DFT results

Crystal; Case; Theory; Remark; Result
elementary step HCHO(ad) → CH₂(ad) + O(ad) on acac-modified Mo(110) (ligand density 2.3 nm⁻²); 1.75 nm² cell, acac: acetylacetonate; optB88-vdW//rev-vdW-DF2; "the same calculation in rev-vdW-DF2 missed its lab check on clean surfaces' barriers; the layer has a lower arrangement that the search missed; any barrier to entering the layer is left out"; energy of the transition state relative to the gas-phase reactant -1.29 eV
reaction IrCp(CO)2* → Ir(CO)2* + (Cp)* on Ir(111) precovered with 5.6 CO per nm²; surface cell area 1.61 nm²; RPBE//rev-vdW-DF2; -; "energy of the transition state relative to the gas-phase reactant 1.14 eV; energy of the transition state less that on the clean surface, both relative to the gas 2.07 eV"
surface reaction Ru(acac)2(CO)₂* -> Ru(acac)(CO)₂* + acac* on the (101̄5) surface of Ru precovered with 10.6 B per nm²; 1.69 nm² cell, acac: acetylacetonate; rev-vdW-DF2; "this method missed its lab check on clean surfaces' barriers; the barrier may be too high, as the path starts above the reactants' lowest state; the surface itself rearranges; the search may have missed a lower arrangement of the layer; DFT didn't follow the whole path"; energy of the transition state relative to the gas-phase reactant -2.26 eV
RhH(CO)₄(ads) → RhH(CO)₃(ads) + CO(ads) on H-covered Rh(111), initial H coverage 9.9 atoms nm⁻²; surface cell area 1.01 nm²; RPBE//rev-vdW-DF2; the top lies below the separated reactants or products; energy of the transition state relative to the gas-phase reactant -1.62 eV
the reaction cyclo[CH2CHCHCH2CHCHCHCH]* → cyclo[CCH2CHCHCHCHCH2CH]* + H* on Al/Cu-terminated θ-CuAl2(101); -; optB88-vdW//rev-vdW-DF2; the same calculation in rev-vdW-DF2 missed its lab check; energy of the transition state relative to the gas-phase reactant 0.11 eV